Calculated properties

Formula  Space group  System  Method  Result
ordered W$_{0.25}$Mo$_{0.75}$O$_3$  -  ultrathin sheet, -2% biaxial strain in its plane  r2SCAN meta-GGA  effective mass of electrons 0.45 m_e
GaSc5N6  P-6m2  +3% uniaxial strain along [0001], other dimensions held  r2SCAN meta-GGA  hole conductivity effective mass (directional harmonic mean) 0.308 m_e; strain energy E$_s$ 10.34 meV/atom; σ (uniaxial, tension positive) 8.405 GPa